Calculated properties

crystal	functional	remark	log10 of the forward rate constant in s⁻¹ (200 °C)	log10 of the forward rate constant in s⁻¹ (300 °C)	log10 of the forward rate constant in s⁻¹ (400 °C)	log10 of the backward rate constant in s⁻¹ (300 °C, per site at unit coverages)
elementary step CH3NC(CH3)NCH* + * → CH3NC(CH3)NC* + H* on Ru(10-15)	harmonic transition-state theory on RPBE//rev-vdW-DF2	-	13.0	13.1	13.1	6.0
RhCl(CO)* → RhCl* + CO* on Rh(111)	harmonic transition-state theory on optB88-vdW//rev-vdW-DF2	the same calculation in rev-vdW-DF2 missed its lab check on barriers; an earlier saddle may be higher	7.1	8.1	8.7	12.2